Q: What does PBEsol give for orthorhombic Sc2HfZr3Al6 [Imm2, no. 44]?
A: The ΔEf is -0.44 eV per atom.

Q: What does AM05 give for a neutral V_Co center in cubic ZrTaCo4 [F-43m, no. 216] (24-atom cell)?
A: The mean density of states in a window of roughly ±0.4 eV centred on EF is 1.441 states/eV per atom, the spin polarization near EF is -10.91 %, the total spin moment ms of the cell is 4.075 μB and the maximum atom-resolved spin moment is 0.577 μB.

Q: What does r2SCAN give for the orthorhombic Pt6NiZn2 (001) surface [Fmmm, no. 69] (11.7 Å film)?
A: The mean density of states in a window of roughly ±0.2 eV centred on EF is 0.883 states/eV per atom.

Task: estimate the HSE06 result for a neutral Zr_Ni center in trigonal Zr3PtNi2Zn3 [P31m, no. 157] (27-atom cell, from the pure elements) (remark: doubtful: it includes the strain energy of another functional's geometry).
Answer: energy of formation 3.07 eV

Q: What does PBEsol give for monoclinic La2Ir2Pt4Zn [C2/m, no. 12]?
A: The volume per atom is 18.3 Å^3/atom.

Task: estimate the HSE06 result for Co substituting for Fe in Zr3FeSi3 [C2/m] (1 in 6).
Answer: mean density of states in a window of roughly ±0.4 eV centred on EF 0.322 states/eV per atom

Q: What does PBEsol+SOC give for the tetragonal CaMnIrGe2 (100) surface [I-4m2, no. 119] (4.0 Å film)?
A: The E_vac − EF is 3.63 eV.

Q: What does HSE06 give for the (100) surface of LaRhGeO [P4/nmm] (4.1 Å film) (remark: doubtful: the k-points may have missed a band edge, or a crossing of bands)?
A: The computed Eg^dir is 1.176 eV.

Task: estimate the HSE06 result for orthorhombic Zr3FeN [Cmcm, no. 63].
Answer: mean density of states in a window of roughly ±0.4 eV centred on EF 0.426 states/eV per atom

Task: estimate the evGW0@r2SCAN result for monoclinic Hf2Se3Te [Pm, no. 6].
Answer: computed largest energy gap near the Fermi level 0.490 eV and computed occupied-unoccupied gap 0.490 eV

Task: estimate the r2SCAN result for orthorhombic MnPd4Cu3Ni [Fmm2, no. 42].
Answer: mean density of states in a window of roughly ±0.4 eV centred on EF 0.532 states/eV per atom, spin polarization near EF -32.09 %, maximum atom-resolved spin moment 4.020 μB and ΔE_mix vs. I4/mmm MnPd4Cu4 and I4/mmm MnPd4Ni4 11.99 meV per atom

Task: estimate the MACE-MPA-0 (machine-learned potential) result for the trigonal SrAg2SeTe (11-20) surface [P3m1, no. 156] (6.8 Å film).
Answer: γ_surf 0.36 J/m²

Q: What does r2SCAN give for the hexagonal Ti4In3 (0001) surface [P6_3/m, no. 176] (11.8 Å film)?
A: The computed electronic band gap is 0.00 eV.

Q: What does HSE06 give for the (100) surface of Ag3Cu4 [I4/mmm] (4.2 Å film)?
A: The computed electronic band gap is 0.00 eV.

Task: estimate the PBEsol result for monoclinic MoW3Pt8 [C2/m, no. 12].
Answer: ΔEf -0.38 eV per atom

Task: estimate the PBEsol result for a neutral Mg vacancy in Mg2In5Bi [Pbam] (32-atom cell).
Answer: mean density of states in a window of roughly ±0.4 eV centred on EF 0.450 states/eV per atom

Q: What does r2SCAN+rVV10 give for an Au_Cu center in stannite Cu2HgSnSe4 (1 in 8)?
A: The substitution energy E_sub is 0.84 eV.

Task: estimate the OFR2 result for orthorhombic La4SbSe3 [Pmmm, no. 47].
Answer: mean density of states in a window of roughly ±0.4 eV centred on EF 0.595 states/eV per atom

Task: estimate the HSE06 result for an O_N center (site 1 of 3) in orthorhombic SrMg2CrN4 [Pmn2_1, no. 31] (1 in 16).
Answer: substitution energy E_sub -3.24 eV

Task: estimate the LDA result for the orthorhombic RbK2Cl3 (010) surface [Immm, no. 71] (12.7 Å film) (remark: doubtful: it includes the strain energy of another functional's geometry).
Answer: γ_surf 0.18 J/m²

Task: estimate the r2SCAN result for a Bi_Te center (4-fold site) in monoclinic Sc4GeTe4 [C2/m, no. 12] (1 in 24).
Answer: mean density of states in a window of roughly ±0.4 eV centred on EF 0.170 states/eV per atom

Q: What does WC give for orthorhombic TiSiGe [Fdd2, no. 43] (remark: doubtful: it includes the strain energy of another functional's geometry)?
A: The ΔEf is -0.54 eV per atom.

Task: estimate the r2SCAN result for monoclinic Na2Li2Ta3NbTe8 [Cm, no. 8].
Answer: mean bond length at the Nb site for 6-fold coordination 2.817 Å and mean bond length at the Ta site for 6-fold coordination 2.810 Å

Q: What does optB88-vdW give for a neutral Y-on-Mg antisite in MgY2N [P63/mmc] (32-atom cell, from the pure elements) (remark: doubtful: it includes the strain energy of another functional's geometry)?
A: The energy of formation is 0.03 eV.

Q: What does r2SCAN+D4 give for the (100) surface of InGa2AsSb2 [Imm2] (8.6 Å film)?
A: The computed Eg^dir is 1.110 eV.

Task: estimate the TASK result for the trigonal PbSn2S3 (11-20) surface [P-3m1, no. 164] (8.2 Å film).
Answer: CBM depth below vacuum 2.75 eV

Task: estimate the HISS result for the monoclinic Ni3Si4 (001) surface [C2/m, no. 12] (17.9 Å film).
Answer: mean density of states in a window of roughly ±0.2 eV centred on EF 0.212 states/eV per atom

Q: What does r2SCAN give for a Sc_Zr center in cubic ZrMn4In [F-43m, no. 216] (1 in 4)?
A: The mean density of states in a window of roughly ±0.4 eV centred on EF is 0.641 states/eV per atom, the spin polarization near EF is -11.57 %, the total spin moment ms of the cell is 53.41 μB and the maximum atom-resolved spin moment is 3.716 μB.

Task: estimate the PBEsol result for the hexagonal Y3RhGa3Sn2 (10-10) surface [P-62m, no. 189] (6.2 Å film) (remark: doubtful).
Answer: mean density of states in a window of roughly ±0.2 eV centred on EF 0.644 states/eV per atom

Q: What does HSE06+D3 give for monoclinic YInSeS2 [Cm, no. 8]?
A: The lattice constant a is 6.999 Å, the lattice constant b is 4.039 Å, the length of lattice vector c is 9.392 Å, the crystal density is 4.339 g/cm^3, the mean NN distance is 2.569 Å and the ⟨dNN⟩ for Se is 2.750 Å.

Task: estimate the HSE06 result for the (11-20) surface of Y2SSeH2 [P-3m1] (5.6 Å film).
Answer: ionization potential (IP) 5.37 eV

Task: estimate the SevenNet-0 (machine-learned potential) result for a neutral Nb-on-Te antisite (site 1 of 2) in NbW3Se6Te2 [P3m1] (36-atom cell, from the pure elements) (remark: doubtful: it includes the strain energy of another functional's geometry).
Answer: energy of formation 2.36 eV